Simulation summary

Crystal & Space group & Case & Theory & Calculated band gap [eV] \\
\hline
HfNb$_5$ & No. 65 & using the TaNb$_5$ cell parameters & HSE & 0.00 \\